DFT results

Q: What does r2SCAN+rVV10 give for C₇H₉NO [#7]?
A: The shear modulus μ is 7.7 GPa, the elastic modulus is 19.3 GPa, the transverse contraction ratio is 0.25, the D_calc is 1.35 g/cm³, the hydrostatic bulk modulus is 10.6 GPa and the elastic anisotropy (universal index) is 4.2.

Task: estimate the r2SCAN+rVV10 result for Sr4P2IBr [R-3m].
Answer: shear modulus μ 21.7 GPa, elastic modulus 53.6 GPa, transverse contraction ratio 0.24, D_calc 3.93 g/cm³, hydrostatic bulk modulus 33.6 GPa and elastic anisotropy (universal index) 0.29

Q: What does r2SCAN meta-GGA give for Zn₅In₂S₈ [#119]?
A: The shear modulus μ is 28.5 GPa, the elastic modulus is 73.7 GPa, the transverse contraction ratio is 0.29, the D_calc is 4.16 g/cm³, the hydrostatic bulk modulus is 59.4 GPa and the elastic anisotropy (universal index) is 0.94.

In the lab, TlHoSe2 (monoclinic) shows a density of 7.4 g/cm³ (X-ray).
Task: estimate the r2SCAN+rVV10 result for TlHoSe₂ [#166].
Answer: shear modulus μ 27.8 GPa, elastic modulus 69.6 GPa, transverse contraction ratio 0.25, D_calc 7.78 g/cm³, hydrostatic bulk modulus 47.2 GPa and elastic anisotropy (universal index) 0.79

Task: estimate the r2SCAN meta-GGA result for TiMn₂GaC₂ [#194].
Answer: shear modulus μ 116 GPa, elastic modulus 283 GPa, transverse contraction ratio 0.22, D_calc 6.34 g/cm³, hydrostatic bulk modulus 166 GPa and elastic anisotropy (universal index) 0.02

As measured, TaS3 (P21/m) has a density of 6.2 g/cm³ (monoclinic, X-ray diffraction). As measured, TaS3 (orthorhombic, C2221) has a Young's modulus of 350 GPa (298 K, along chain axis, vibrating reed).
Q: What does r2SCAN+rVV10 give for monoclinic TaS₃?
A: The shear modulus μ is 32.3 GPa, the elastic modulus is 79.0 GPa, the transverse contraction ratio is 0.22, the D_calc is 6.14 g/cm³, the hydrostatic bulk modulus is 41.0 GPa and the elastic anisotropy (universal index) is 2.3.

Q: What does r2SCAN meta-GGA give for P₄ON₆ [#58]?
A: The shear modulus μ is 75.9 GPa, the elastic modulus is 198 GPa, the transverse contraction ratio is 0.30, the D_calc is 2.59 g/cm³, the hydrostatic bulk modulus is 158 GPa and the elastic anisotropy (universal index) is 0.73.

Q: What does r2SCAN meta-GGA give for LaZrIr [#129]?
A: The shear modulus μ is 20.2 GPa, the elastic modulus is 56.7 GPa, the transverse contraction ratio is 0.40, the D_calc is 9.40 g/cm³, the hydrostatic bulk modulus is 98.4 GPa and the elastic anisotropy (universal index) is 2.1.

Task: estimate the r2SCAN+rVV10 result for RhAsS₄ [#12].
Answer: shear modulus μ 32.0 GPa, elastic modulus 78.3 GPa, transverse contraction ratio 0.22, D_calc 4.40 g/cm³, hydrostatic bulk modulus 31.4 GPa and elastic anisotropy (universal index) 7.3

Task: estimate the r2SCAN meta-GGA result for Cr₂₁Fe₂C₆ [#225].
Answer: shear modulus μ 140 GPa, elastic modulus 351 GPa, transverse contraction ratio 0.25, D_calc 7.20 g/cm³, hydrostatic bulk modulus 237 GPa and elastic anisotropy (universal index) 0.03

Q: What does r2SCAN meta-GGA give for SrCuZnGa [#160]?
A: The shear modulus μ is 25.6 GPa, the elastic modulus is 66.4 GPa, the transverse contraction ratio is 0.30, the D_calc is 5.44 g/cm³, the hydrostatic bulk modulus is 52.6 GPa and the elastic anisotropy (universal index) is 2.4.

Measurements on ZnS (F-43m) find a Young's modulus of 73.8 GPa (multispectral grade, hot isostatically pressed). Measurements on ZnS (phase not stated) find a Poisson's ratio of 0.29 (CVD) and a density of 4 g/cm³ (pigment). Measurements on ZnS (sphalerite, F-43m) find a shear modulus of 31.5 GPa (298 K). Measurements on ZnS (zincblende, F-43m) find a bulk modulus of 75 GPa.
Q: What does r2SCAN meta-GGA give for ZnS [#156]?
A: The shear modulus μ is 35.7 GPa, the elastic modulus is 92.9 GPa, the transverse contraction ratio is 0.30, the D_calc is 4.13 g/cm³, the hydrostatic bulk modulus is 78.5 GPa and the elastic anisotropy (universal index) is 0.17.

Q: What does r2SCAN meta-GGA give for BaAu₃Si [#129]?
A: The shear modulus μ is 24.8 GPa, the elastic modulus is 67.4 GPa, the transverse contraction ratio is 0.36, the D_calc is 11 g/cm³, the hydrostatic bulk modulus is 77.6 GPa and the elastic anisotropy (universal index) is 1.0.

Task: estimate the r2SCAN+rVV10 result for RbK₂InBr₄ [#10].
Answer: shear modulus μ 7.6 GPa, elastic modulus 20.1 GPa, transverse contraction ratio 0.32, D_calc 3.42 g/cm³, hydrostatic bulk modulus 18.1 GPa and elastic anisotropy (universal index) 4.4

Q: What does r2SCAN meta-GGA give for BaAlSi [#194]?
A: The shear modulus μ is 40.7 GPa, the elastic modulus is 96.9 GPa, the transverse contraction ratio is 0.19, the D_calc is 3.82 g/cm³, the hydrostatic bulk modulus is 50.8 GPa and the elastic anisotropy (universal index) is 0.14.

Q: What does r2SCAN meta-GGA give for ordered Cd₀.₂Zn₀.₈S [#156]?
A: The shear modulus μ is 29.6 GPa, the elastic modulus is 78.1 GPa, the transverse contraction ratio is 0.32, the D_calc is 4.29 g/cm³, the hydrostatic bulk modulus is 72.7 GPa and the elastic anisotropy (universal index) is 0.28.